{"compound": "reaction Mo(N(CH3)2)4(g) + 16/3 O3(g) → Mo(s) + 8 CO2(g) + 12 H2(g) + 2 N2(g)", "method": "RPBE//rev-vdW-DF2", "remark": "this method missed its lab check, putting depositions too far uphill", "reaction energy (electronic) [eV]": -37.23, "free energy change of the reaction at 200 °C, 1 bar of each gas [eV]": -48.76, "free energy change of the reaction at 300 °C, 1 bar of each gas [eV]": -50.71, "free energy change of the reaction at 400 °C, 1 bar of each gas [eV]": -52.68}
{"compound": "reaction 13/3 TiSi2(s) + Ti(CH3CH(CH3)O)4(g) → 2 SiO2(s) + 20/3 SiC(s) + 16/3 TiC(s) + 14 H2(g)", "method": "optB88-vdW//rev-vdW-DF2", "remark": "this method missed its lab check, putting depositions too far uphill", "reaction energy (electronic) [eV]": -8.14, "free energy change of the reaction at 200 °C, 1 bar of each gas [eV]": -17.47, "free energy change of the reaction at 300 °C, 1 bar of each gas [eV]": -18.76, "free energy change of the reaction at 400 °C, 1 bar of each gas [eV]": -20.08}
{"compound": "reaction 3/2 MoSi2(s) + MoOCl4(g) → 1/2 Mo5Si3(s) + 1/2 SiO2(s) + SiCl4(g)", "method": "optB88-vdW//rev-vdW-DF2", "remark": "this method missed its lab check, putting depositions too far uphill", "reaction energy (electronic) [eV]": -3.70, "free energy change of the reaction at 200 °C, 1 bar of each gas [eV]": -3.55, "free energy change of the reaction at 300 °C, 1 bar of each gas [eV]": -3.52, "free energy change of the reaction at 400 °C, 1 bar of each gas [eV]": -3.50}
{"compound": "reaction 10 TaN(s) + N2H4(g) → 2 Ta5N6(s) + 2 H2(g)", "method": "RPBE//rev-vdW-DF2", "remark": "not checked against measurements", "reaction energy (electronic) [eV]": -1.18, "free energy change of the reaction at 200 °C, 1 bar of each gas [eV]": -2.27, "free energy change of the reaction at 300 °C, 1 bar of each gas [eV]": -2.39, "free energy change of the reaction at 400 °C, 1 bar of each gas [eV]": -2.51}
{"compound": "the reaction 2 Al(CH3CH(CH2)CH3)3(g) + 1/2 [RhCl(CO)2]2(g) → RhAl(s) + Al(CH3CH(CH2)CH3)2Cl(g) + 4 CH3C(CH2)CH3(g) + 2 CO(g) + 2 H2(g)", "method": "r2SCAN+rVV10//rev-vdW-DF2", "remark": "this method missed its lab check, putting depositions too far uphill", "reaction energy (electronic) [eV]": 1.33, "free energy change of the reaction at 200 °C, 1 bar of each gas [eV]": -3.89, "free energy change of the reaction at 300 °C, 1 bar of each gas [eV]": -4.83, "free energy change of the reaction at 400 °C, 1 bar of each gas [eV]": -5.77}
{"compound": "the reaction Ru(MeCp)2(g) + 12 H2(g) → Ru(s) + 5/2 C2H4(g) + 7 CH4(g)", "method": "rev-vdW-DF2", "remark": "this method missed its lab check, putting depositions too far uphill", "reaction energy (electronic) [eV]": -6.99, "free energy change of the reaction at 200 °C, 1 bar of each gas [eV]": -4.08, "free energy change of the reaction at 300 °C, 1 bar of each gas [eV]": -3.84, "free energy change of the reaction at 400 °C, 1 bar of each gas [eV]": -3.55}
{"compound": "reaction Ni(EtCp)2(g) + Al(C2H5)3(g) → NiAl(s) + 2 cyclo[C(CHCH3)CHCHCHCH](g) + 3 C2H4(g) + 5/2 H2(g)", "method": "RPBE//rev-vdW-DF2", "remark": "this method missed its lab check, putting depositions too far uphill", "reaction energy (electronic) [eV]": 2.10, "free energy change of the reaction at 200 °C, 1 bar of each gas [eV]": -2.13, "free energy change of the reaction at 300 °C, 1 bar of each gas [eV]": -2.86, "free energy change of the reaction at 400 °C, 1 bar of each gas [eV]": -3.59}
{"compound": "reaction Ru(EtCp)2(g) + 1/2 [AlH(CH3)2]3(g) → RuAl(s) + 1/2 Al(CH3)3(g) + 2 cyclo[C(CHCH3)CHCHCHCH](g) + H2(g) + 3/2 CH4(g)", "method": "optB88-vdW//rev-vdW-DF2", "remark": "this method missed its lab check, putting depositions too far uphill", "reaction energy (electronic) [eV]": 0.86, "free energy change of the reaction at 200 °C, 1 bar of each gas [eV]": -1.83, "free energy change of the reaction at 300 °C, 1 bar of each gas [eV]": -2.34, "free energy change of the reaction at 400 °C, 1 bar of each gas [eV]": -2.84}
{"compound": "reaction Ta(CH3)3Cl2(g) + Si2Cl6(g) + 11/2 H2(g) → TaSi2(s) + 3 CH4(g) + 8 HCl(g)", "method": "rev-vdW-DF2", "remark": "this method missed its lab check, putting depositions too far uphill", "reaction energy (electronic) [eV]": 2.07, "free energy change of the reaction at 200 °C, 1 bar of each gas [eV]": 0.13, "free energy change of the reaction at 300 °C, 1 bar of each gas [eV]": -0.32, "free energy change of the reaction at 400 °C, 1 bar of each gas [eV]": -0.76}
{"compound": "reaction 3 Ir(acac)3(g) + 10 SiH2I2(g) → Ir3Si5(s) + 5 SiI4(g) + 9/2 CH3CHCH2(g) + 9 CH2CO(g) + 9/2 C2H4(g) + 9/2 CO2(g) + 10 H2(g)", "system": "acac: acetylacetonate", "method": "r2SCAN+rVV10//rev-vdW-DF2", "remark": "this method missed its lab check, putting depositions too far uphill", "reaction energy (electronic) [eV]": 11.24, "free energy change of the reaction at 200 °C, 1 bar of each gas [eV]": -8.11, "free energy change of the reaction at 300 °C, 1 bar of each gas [eV]": -11.70, "free energy change of the reaction at 400 °C, 1 bar of each gas [eV]": -15.27}
{"compound": "reaction 3 Al3Ti(s) + Al(CH3)3(g) → 3 TiC(s) + 10 Al(s) + 9/2 H2(g)", "method": "RPBE//rev-vdW-DF2", "remark": "this method missed its lab check, putting depositions too far uphill", "reaction energy (electronic) [eV]": 1.63, "free energy change of the reaction at 200 °C, 1 bar of each gas [eV]": -0.88, "free energy change of the reaction at 300 °C, 1 bar of each gas [eV]": -1.23, "free energy change of the reaction at 400 °C, 1 bar of each gas [eV]": -1.58}
{"compound": "WO2Cl2(g) + 5 SiH2Cl2(g) → WSi2(s) + SiCl2(g) + 2 SiO(g) + 10 HCl(g)", "method": "rev-vdW-DF2", "remark": "this method missed its lab check, putting depositions too far uphill", "reaction energy (electronic) [eV]": 9.80, "free energy change of the reaction at 200 °C, 1 bar of each gas [eV]": 5.23, "free energy change of the reaction at 300 °C, 1 bar of each gas [eV]": 4.33, "free energy change of the reaction at 400 °C, 1 bar of each gas [eV]": 3.44}
{"compound": "reaction Rh(EtCp)(cod)(g) + 39/2 H2(g) → Rh(s) + 15 CH4(g)", "system": "cod: 1,5-cyclooctadiene", "method": "RPBE//rev-vdW-DF2", "remark": "this method missed its lab check, putting depositions too far uphill", "reaction energy (electronic) [eV]": -17.35, "free energy change of the reaction at 200 °C, 1 bar of each gas [eV]": -12.62, "free energy change of the reaction at 300 °C, 1 bar of each gas [eV]": -12.20, "free energy change of the reaction at 400 °C, 1 bar of each gas [eV]": -11.72}
{"compound": "reaction Ni(iPr-dad)2(g) + SiHCl3(g) + H2(g) → NiSi(s) + 2 CH3C(CH2)NH2(g) + 2 CH2CNH(g) + 3 C2H4(g) + 3 HCl(g)", "system": "iPr-dad: 1,4-diisopropyl-1,4-diazabutadiene", "method": "optB88-vdW//rev-vdW-DF2", "remark": "this method missed its lab check, putting depositions too far uphill", "reaction energy (electronic) [eV]": 7.90, "free energy change of the reaction at 200 °C, 1 bar of each gas [eV]": 1.48, "free energy change of the reaction at 300 °C, 1 bar of each gas [eV]": 0.26, "free energy change of the reaction at 400 °C, 1 bar of each gas [eV]": -0.95}
{"compound": "the reaction Al(CH3CH(CH2)CH3)3(g) + Ir(CH2CHCH2)3(g) → IrAl(s) + 7 CH3CCH(g) + 7 H2(g)", "method": "optB88-vdW//rev-vdW-DF2", "remark": "this method missed its lab check, putting depositions too far uphill", "reaction energy (electronic) [eV]": 13.22, "free energy change of the reaction at 200 °C, 1 bar of each gas [eV]": 2.75, "free energy change of the reaction at 300 °C, 1 bar of each gas [eV]": 0.96, "free energy change of the reaction at 400 °C, 1 bar of each gas [eV]": -0.83}
{"compound": "reaction Ti(N(CH3)2)3Cp(g) + 1/2 [Al(N(CH3)2)3]2(g) + 15/2 H2(g) → TiAl(s) + 3 HN(CH3)2(g) + 3 CH3NCH2(g) + 5 CH4(g)", "method": "RPBE//rev-vdW-DF2", "remark": "this method missed its lab check, putting depositions too far uphill", "reaction energy (electronic) [eV]": -2.13, "free energy change of the reaction at 200 °C, 1 bar of each gas [eV]": -3.77, "free energy change of the reaction at 300 °C, 1 bar of each gas [eV]": -4.28, "free energy change of the reaction at 400 °C, 1 bar of each gas [eV]": -4.76}
{"compound": "reaction Mo(PF3)6(g) + 2 SiH4(g) → MoSi2(s) + 6 PF3(g) + 4 H2(g)", "method": "RPBE//rev-vdW-DF2", "remark": "this method missed its lab check, putting depositions too far uphill", "reaction energy (electronic) [eV]": 0.45, "free energy change of the reaction at 200 °C, 1 bar of each gas [eV]": -4.94, "free energy change of the reaction at 300 °C, 1 bar of each gas [eV]": -5.95, "free energy change of the reaction at 400 °C, 1 bar of each gas [eV]": -6.95}
{"compound": "the reaction 2 Ni(CH2CHCH2)2(g) + 3 Al(CH3)3(g) → Ni2Al3(s) + 21/2 C2H2(g) + 13 H2(g)", "method": "r2SCAN+rVV10//rev-vdW-DF2", "remark": "this method missed its lab check, putting depositions too far uphill", "reaction energy (electronic) [eV]": 25.73, "free energy change of the reaction at 200 °C, 1 bar of each gas [eV]": 11.83, "free energy change of the reaction at 300 °C, 1 bar of each gas [eV]": 9.53, "free energy change of the reaction at 400 °C, 1 bar of each gas [eV]": 7.20}
{"compound": "reaction Ir(C2H4)2Cp(g) + 5/2 H2(g) → Ir(s) + 9/2 C2H4(g)", "method": "r2SCAN+rVV10//rev-vdW-DF2", "remark": "this method missed its lab check, putting depositions too far uphill", "reaction energy (electronic) [eV]": -0.17, "free energy change of the reaction at 200 °C, 1 bar of each gas [eV]": -1.13, "free energy change of the reaction at 300 °C, 1 bar of each gas [eV]": -1.38, "free energy change of the reaction at 400 °C, 1 bar of each gas [eV]": -1.62}
{"compound": "reaction IrH(PF3)4(g) + 2 SiH3Cl(g) → IrSi(s) + 4 PF3(g) + SiCl2(g) + 7/2 H2(g)", "method": "rev-vdW-DF2", "remark": "this method missed its lab check, putting depositions too far uphill", "reaction energy (electronic) [eV]": 1.79, "free energy change of the reaction at 200 °C, 1 bar of each gas [eV]": -2.33, "free energy change of the reaction at 300 °C, 1 bar of each gas [eV]": -3.10, "free energy change of the reaction at 400 °C, 1 bar of each gas [eV]": -3.86}
{"compound": "reaction 4 RuAl(s) + [Al(N(CH3)2)3]2(g) → 6 AlN(s) + 4 Ru(s) + 3 C(s) + 9 CH4(g)", "method": "r2SCAN+rVV10//rev-vdW-DF2", "remark": "this method missed its lab check, putting depositions too far uphill", "reaction energy (electronic) [eV]": -14.42, "free energy change of the reaction at 200 °C, 1 bar of each gas [eV]": -19.75, "free energy change of the reaction at 300 °C, 1 bar of each gas [eV]": -20.69, "free energy change of the reaction at 400 °C, 1 bar of each gas [eV]": -21.61}
{"compound": "reaction Ti(N(CH3)2)4(g) + 2 SiCl4(g) + 2 H2(g) → TiSi2(s) + 4 CH3NCH2(g) + 8 HCl(g)", "method": "rev-vdW-DF2", "remark": "this method missed its lab check, putting depositions too far uphill", "reaction energy (electronic) [eV]": 10.85, "free energy change of the reaction at 200 °C, 1 bar of each gas [eV]": 5.22, "free energy change of the reaction at 300 °C, 1 bar of each gas [eV]": 4.18, "free energy change of the reaction at 400 °C, 1 bar of each gas [eV]": 3.14}
{"compound": "the reaction Ir(s) + O2(g) → IrO2(s)", "method": "r2SCAN+rVV10//rev-vdW-DF2", "remark": "not checked against measurements", "reaction energy (electronic) [eV]": -2.98, "free energy change of the reaction at 200 °C, 1 bar of each gas [eV]": -1.98, "free energy change of the reaction at 300 °C, 1 bar of each gas [eV]": -1.78, "free energy change of the reaction at 400 °C, 1 bar of each gas [eV]": -1.58}
{"compound": "net deposition reaction RuH2(PF3)4 (g) + 6 Al(C2H5)3 (g) -> RuAl6 (s) + 4 PF3 (g) + 18 C2H4 (g) + 10 H2 (g)", "method": "rev-vdW-DF2", "remark": "this method missed its lab check, putting depositions too far uphill", "reaction energy (electronic) [eV]": 15.85, "free energy change of the reaction at 200 °C, 1 bar of each gas [eV]": -2.57, "free energy change of the reaction at 300 °C, 1 bar of each gas [eV]": -5.82, "free energy change of the reaction at 400 °C, 1 bar of each gas [eV]": -9.04}